DFT results

Crystal	Case	Functional	Remark	Integrated absorption intensity A gained per cell, as for one IR line of equal height [km/mol]
hydroxylated α-cristobalite SiO2(101) (single silanols, 4.9 OH/nm²)	gain peak (mostly the bend of OH bonded to Hf and Si) in the infrared difference spectrum (after less before, reacting groups only, field normal to the surface, 20 cm-1 line width) of the step O-HfBr3* + H2S → O-HfBr2(SH)* + HBr (earlier: HfBr4 binds at O-H and loses Br as HBr), 1.6 nm² surface cell	r²SCAN+rVV10	not checked against measurements; the product may have lower forms	140
β-Si3N4(0001) surface terminated with 6.0 NH2 and 6.0 NH per nm²	gain peak (mostly the N-H stretch of hydrogen-bonded NH bonded to two Si; the higher in wavenumber of 2 such) in the infrared difference spectrum (after less before, reacting groups only, field normal to the surface, 20 cm-1 line width) of the step N-H* + SiCl4 → N-SiCl3* + HCl, 1.5 nm² surface cell	r²SCAN+rVV10	not checked against measurements; the product may have lower forms	16
bare molybdenum (110) substrate	gain peak (mostly the C-H stretch of CH3 bonded to Al and Mo) in the infrared difference spectrum (after less before, reacting groups only, field normal to the surface, 20 cm-1 line width) of the step AlHMe2 → AlMe2* + H*, 1.1 nm² surface cell	r²SCAN+rVV10	not checked against measurements; the product may have lower forms	2.5
bare hexagonal La2O3(0001)	gain peak (mostly the antisymmetric C-H stretch of CH3 bonded to N; the lower in wavenumber of 2 such) in the infrared difference spectrum (after less before, reacting groups only, field normal to the surface, 20 cm-1 line width) of the step SiMe3(NMe2) → SiMe3* + NMe2*, 1.2 nm² cell	r²SCAN+rVV10	not checked against measurements; the product may have lower forms	25
2×1-reconstructed (100) face of germanium with each row consisting of identically oriented SH–Ge–Ge–H dimers	gain peak (mostly the antisymmetric deformation of CH3 bonded to Si) in the infrared difference spectrum (after less before, reacting groups only, field normal to the surface, 20 cm-1 line width) of the step S-H* + SiMe3(NMe2) → S-SiMe3* + HNMe2, 1.3 nm² surface cell	r²SCAN+rVV10	not checked against measurements; the product may have lower forms	7.3
H-terminated Si(110) (apart from the reaction site)	gain peak (mostly the Si-H stretch of SiH bonded to three Si) in the infrared difference spectrum (after less before, reacting groups only, field normal to the surface, 20 cm-1 line width) of the step SiHCl3(g) → SiHCl2* + Cl* (at two bonded surface atoms (bare Ge and bare Ge)), 1.3 nm² surface cell	r²SCAN+rVV10	not checked against measurements; the product may have lower forms	11
amorphous InGaZnO4 surface with 6.9 OH groups per nm²	gain peak (mostly the O-H stretch of hydrogen-bonded OH bonded to Ga and In) in the infrared difference spectrum (after less before, reacting groups only, field normal to the surface, 20 cm-1 line width) of the step O-GaMe2* + H2O → O-GaMe(OH)* + CH4 (earlier: GaMe3 binds at O-H and loses Me as CH4), 1.2 nm² surface cell	r²SCAN+rVV10	not checked against measurements; one small patch, and a learned potential made the glass; the product may have lower forms	5.3
adsorbate-free β-Ga2O3(010) surface	gain peak (mostly the antisymmetric deformation of CH3 bonded to Si; the lower in wavenumber of 2 such) in the infrared difference spectrum (after less before, reacting groups only, field normal to the surface, 20 cm-1 line width) of the step SiMe3(NMe2) → SiMe3* + NMe2*, 1.4 nm² surface cell	r²SCAN+rVV10	not checked against measurements; the product may have lower forms	2.1